Simulation summary

1. trigonal SnZr2S5Se (P3m1): r2SCAN+D3(BJ) reciprocal of the direction-averaged inverse hole effective mass 0.344 mₑ
2. monoclinic Y2H2O2SeS (Pm): r2SCAN meta-GGA (remark: doubtful) reciprocal of the direction-averaged inverse hole effective mass 1.000 mₑ
3. tetragonal Ga2AgLiTe4 (I-4): DFT-LDA reciprocal of the direction-averaged inverse hole effective mass 0.254 mₑ, excess enthalpy over a mechanical mixture of I-42d LiGaTe2 and I-42d AgGaTe2 -0.937 meV per atom
4. CdZn6Se7 (R3m): DFT (PBEsol) reciprocal of the direction-averaged inverse hole effective mass 0.336 mₑ, polycrystalline shear modulus in the Voigt-Reuss-Hill approximation 25.93 GPa, VRH Young's modulus 68.33 GPa, elastic constant C11 102.3 GPa, elastic constant C12 43.92 GPa
5. B4P2AsSb (R3m): optB88-vdW reciprocal of the direction-averaged inverse hole effective mass 0.311 mₑ
6. monoclinic Ga4TeSeS2 (Cm): SCAN+rVV10 reciprocal of the direction-averaged inverse hole effective mass 0.340 mₑ, excess enthalpy over a mechanical mixture of C2/m Ga2SeS and C2/m Ga2TeS 8.574 meV per atom
7. HfTiGe2C4 (P3m1): r2SCAN+D3(BJ) (remark: doubtful) reciprocal of the direction-averaged inverse hole effective mass 1.380 mₑ
8. monoclinic Ga2AlInSc2N6 (Pm): r2SCAN+D3(BJ)-ATM (remark: doubtful) reciprocal of the direction-averaged inverse hole effective mass 0.697 mₑ
9. Na2AgNbO4 (I-42m): r2SCAN meta-GGA reciprocal of the direction-averaged inverse hole effective mass 2.209 mₑ
10. tetragonal TiZrSr2N4 (P4mm): DFT (PBEsol) reciprocal of the direction-averaged inverse hole effective mass 0.481 mₑ, polycrystalline shear modulus in the Voigt-Reuss-Hill approximation 50.06 GPa, VRH Young's modulus 132.2 GPa, elastic constant C11 172.9 GPa, elastic constant C12 137.7 GPa
11. NaSrSb (F-43m): DFT (PBEsol) (remark: doubtful) reciprocal of the direction-averaged inverse hole effective mass 3.444 mₑ
12. cubic PbZr3Sr4O12 (Im-3m): r2SCAN+rVV10 (remark: doubtful) reciprocal of the direction-averaged inverse hole effective mass 1.276 mₑ